{"formula": "Na3VNF5", "sg": "P-1", "xc": "r²SCAN+U", "ρ [g/cm^3]": 2.34, "formation energy ΔE_cp relative to the most competing phases [meV per atom]": 111}
{"formula": "KLi2Sb", "sg": "Fm-3m", "xc": "DFT-PBE", "ρ [g/cm^3]": 3.08, "formation energy ΔE_cp relative to the most competing phases [meV per atom]": 78, "energy of cohesion [eV atom⁻¹]": 2.20}
{"formula": "ZrCoGaAl4", "sg": "Pmm2", "xc": "DFT (r2SCAN)", "ρ [g/cm^3]": 4.90, "formation energy ΔE_cp relative to the most competing phases [meV per atom]": 21, "energy of cohesion [eV atom⁻¹]": 4.43, "electronic DOS g(E_F) [per eV per atom]": 0.30}
{"formula": "Ti3Nb2BSb3", "sg": "P63/mcm", "xc": "DFT (r2SCAN)", "ρ [g/cm^3]": 7.52, "energy of cohesion [eV atom⁻¹]": 5.02, "electronic DOS g(E_F) [per eV per atom]": 0.74}
{"formula": "pyrite IrO2", "xc": "DFT (r2SCAN)", "ρ [g/cm^3]": 12.78, "formation energy ΔE_cp relative to the most competing phases [meV per atom]": 82, "energy of cohesion [eV atom⁻¹]": 5.14, "electronic DOS g(E_F) [per eV per atom]": 0.48, "experimental value": "IrO2 (tetragonal, P42/mnm): density = 11.7 g/cm³ (298 K), cohesive energy = 4.6736 eV per atom (0 K)"}
{"formula": "Sr2MnMoO6", "sg": "P21/c", "xc": "DFT (r2SCAN)", "ρ [g/cm^3]": 5.53, "formation energy ΔE_cp relative to the most competing phases [meV per atom]": -3, "energy of cohesion [eV atom⁻¹]": 5.63, "experimental value": "Sr2MnMoO6 ((NH4)3FeF6 type, Fm-3m): density = 5.516 g/cm³ (X-ray density)"}
{"formula": "SrNdON", "sg": "P21/c", "xc": "DFT-PBE", "ρ [g/cm^3]": 6.17, "formation energy ΔE_cp relative to the most competing phases [meV per atom]": 72}
{"formula": "Na2RuTaO6", "sg": "P21/c", "xc": "DFT (r2SCAN)", "ρ [g/cm^3]": 6.30, "formation energy ΔE_cp relative to the most competing phases [meV per atom]": 20, "energy of cohesion [eV atom⁻¹]": 5.47}
{"formula": "Sm3Tl5", "sg": "Cmcm", "xc": "DFT-PBEsol", "ρ [g/cm^3]": 11.46, "electronic DOS g(E_F) [per eV per atom]": 0.55}
{"formula": "Mg3Sb2", "sg": "P-3m1", "xc": "r²SCAN+rVV10", "ρ [g/cm^3]": 4.05, "formation energy ΔE_cp relative to the most competing phases [meV per atom]": 7, "energy of cohesion [eV atom⁻¹]": 2.69, "experimental value": "density = 4.088 g/cm³ (298 K)"}
{"formula": "CaPtSi", "sg": "P213", "xc": "DFT-PBE", "ρ [g/cm^3]": 6.73, "formation energy ΔE_cp relative to the most competing phases [meV per atom]": -30, "energy of cohesion [eV atom⁻¹]": 4.98, "electronic DOS g(E_F) [per eV per atom]": 0.20}
{"formula": "LiCoNiSi", "sg": "F-43m", "xc": "DFT (r2SCAN)", "ρ [g/cm^3]": 6.20, "formation energy ΔE_cp relative to the most competing phases [meV per atom]": -26, "energy of cohesion [eV atom⁻¹]": 4.32, "electronic DOS g(E_F) [per eV per atom]": 0.27}